[MACE-MPA-0 (machine-learned potential)] ordered Sr0.5Ca0.5Si2O5 in #1 (remark: doubtful): lowest optical phonon at the zone centre (negative if imaginary) = 89.99 cm⁻¹
[SevenNet-l3i5 (machine-learned potential)] Ag2HgSnS4 in #40: lowest optical phonon at the zone centre (negative if imaginary) = 26.25 cm⁻¹
[GGA-PBEsol] Nb2Co4Pt3 in #164: lowest optical phonon at the zone centre (negative if imaginary) = -114.4 cm⁻¹
[SevenNet-0 (machine-learned potential)] Mg2LaWO6 in R3: lowest optical phonon at the zone centre (negative if imaginary) = -295.8 cm⁻¹
[MACE-MPA-0 (machine-learned potential)] Mg2NiO4 in #65: lowest optical phonon at the zone centre (negative if imaginary) = 179.7 cm⁻¹
[Stillinger-Weber (force field)] ordered Hg0.25Zn0.75Se0.5Te0.5 in #25: lowest optical phonon at the zone centre (negative if imaginary) = 46.12 cm⁻¹
[SevenNet-l3i5 (machine-learned potential)] Mg2Y3Sn in P-3m1: lowest optical phonon at the zone centre (negative if imaginary) = 73.80 cm⁻¹
[PET-MAD-S 1.6 (machine-learned potential)] Pb2Sn2SeS3 in I4/mmm: lowest optical phonon at the zone centre (negative if imaginary) = -135.9 cm⁻¹
[GGA-PBEsol] Cs2SrCdSb2 in P-4m2: lowest optical phonon at the zone centre (negative if imaginary) = 42.54 cm⁻¹
[r²SCAN] H8NC3Cl in P21/c, +2.4% uniaxial strain along [010], other dimensions held: lowest optical phonon at the zone centre (negative if imaginary) = 34.80 cm⁻¹, mean electronic relative permittivity = 2.410, long-wavelength refractive index (mean over directions) = 1.553
[r²SCAN] RbKNaSb in #186: lowest optical phonon at the zone centre (negative if imaginary) = 33.47 cm⁻¹
[PET-OMat-S (machine-learned potential)] Pt5Sn2 in #123: lowest optical phonon at the zone centre (negative if imaginary) = 61.51 cm⁻¹